{"formula": "MgHg4STe4", "sg": "Imm2", "case": "-3% uniaxial strain along [001]", "xc": "DFT (PBEsol)", "average volume per atom [Å³ per atom]": 31.8}